We ran r2SCAN on Sc2Zr4GeSe12 [C2/m, No. 12] and found that its G is 24 GPa and its E-modulus is 58 GPa.
When CaLaAlHfO6 [P21] is calculated with r2SCAN, the G is 97 GPa and the E-modulus is 249 GPa.
When MgAl2Te3Se [Aem2, No. 39] is calculated with r2SCAN+rVV10, the G is 18 GPa and the E-modulus is 45 GPa.
We ran r2SCAN+rVV10 on GdCu16Cd8Sn7Te23S8I [P1, No. 1] and found that its G is 19 GPa and its E-modulus is 52 GPa.
When ordered Na0.5Li1.5S [P2_1/m, No. 11] is calculated with r2SCAN, the G is 26 GPa and the E-modulus is 64 GPa.
We ran r2SCAN on Co5Zn2GaSi2 [P4mm, No. 99] and found that its G is 98 GPa and its E-modulus is 252 GPa.
We ran r2SCAN+rVV10 on K4MgI6 [R-3c, No. 167] and found that its G is 8 GPa and its E-modulus is 21 GPa.
When CsIn4Sb5 [Pm, No. 6] is calculated with r2SCAN+rVV10, the G is 13 GPa and the E-modulus is 34 GPa.